Computed values

The reaction Hf(NMe2)* + F* + HNMe2(g) → Hf(NMe2)2* + HF(g) at a top Hf atom (originally bonded to 6 F; already out on the surface, 6.3 Å from its lattice site) on F-terminated m-HfO2(-111) (18.3 F nm⁻²) (reconstructed surface, 1.31 nm² cell) was studied in rev-vdW-DF2//r²SCAN+rVV10 (remark: not checked against measurements; includes a rearrangement of the surface; the surface has many rebuilt forms, and lower ones may exist; the surface is metastable, as it has a lower form), where its ligand uptake energy (negative = exothermic) equals 0.98 eV.